Compound & Symmetry & Functional & Magnetic moment [μ_B/atom] \\
\hline
intermetallic Y2ReOs3 & P63/mmc & r2SCAN & 0.00 \\
intermetallic NiGa2 & Fm-3m & PBE & 0.00 \\
Cs3In4Bi4 & I4/mmm & PBE & 0.00 \\
PbGe2S3 & P21/c & r2SCAN+rVV10 & 0.00 \\
Cd(OH)Cl & P63mc & r2SCAN+D4 & 0.00 \\
Be(N3)Br & P21/c & r2SCAN & 0.00 \\
KGeH3 & R3m & r2SCAN+rVV10 & 0.00 \\
sodium indium tin telluride NaInSnTe4 & I-4 & r2SCAN+rVV10 & 0.00 \\
intermetallic RhBe2 & Fd-3m & r2SCAN & 0.00 \\
mercury zinc chloride HgZn4Cl6 & P-4m2 & r2SCAN & 0.00 \\
lutetium silver selenide LuAgSe2 & I41md & r2SCAN+rVV10 & 0.00 \\
As8O11 & P1 & r2SCAN & 0.00 \\
YPaPoO6 & Cmcm & r2SCAN & 0.00 \\
Mg2PBr & R-3m & r2SCAN+rVV10 & 0.00 \\
rhodium indium selenide Rh3In2Se2 & R-3m & r2SCAN & 0.00 \\
wolframite-type ScTaO4 & P2/c & r2SCAN & 0.00 \\